First-principles data

Compound	Symmetry	Theory	Remark	Result
cubic PbOsNbLi	F-43m, No. 216	WC	-	calculated minimum direct energy gap 1.258 eV
TaMnRu2	P4/mmm	PBEsol+DMFT	-	highest long-lived on-site d-electron moment in the paramagnetic (PM) phase 3.572 Bohr magnetons; largest equal-time local magnetic moment of any d shell 3.747 Bohr magnetons
triclinic Ga₄InAlP₄Sb₂	P1, No. 1	vdW-DF-C09	doubtful	hole effective mass (harmonic mean over directions) 0.145 m_0
orthorhombic BiCaN	Pmmn, No. 59	rev-vdW-DF2	-	Voigt–Reuss–Hill shear modulus 17.54 GPa; E_Hill 47.12 GPa; ν_VRH 0.343; vL (polycrystal) 3.333 km s⁻¹; speed of sound (shear waves, polycrystal) 1.629 km s⁻¹; ΘD (elastic) 194.3 K
MoBiAs	Cmc21	PET-MAD-S 1.6 (machine-learned potential)	without LO-TO splitting	highest phonon wavenumber at q = 0 (without LO–TO splitting) 247 cm^-1
tetragonal Ga₆CuLa	P4/mmm, No. 123	r²SCAN	-	V/N 18.6 Å³ per atom
tetragonal AlMoC	P4/nmm, No. 129	r²SCAN	-	formation energy from the elements 0.11 eV atom⁻¹
monoclinic Be₂Ge₂P₃Sb	C2, No. 5	mBEEF	-	formation energy from the elements -0.20 eV atom⁻¹